DFT results

an isolated neutral Zr–Rh atom pair (lowest state found, V(r)/(Z_1Z_2e²/4πε_0r)) was studied in scalar-relativistic r²SCAN (remark: not checked against measurements), where its screening function at r = 0.3 Å equals 0.124, its screening function at r = 0.35 Å equals 0.0984, its screening function at r = 0.4 Å equals 0.0794, its screening function at r = 0.45 Å equals 0.0627, its screening function at r = 0.5 Å equals 0.0503 and its screening function at r = 0.6 Å equals 0.0341.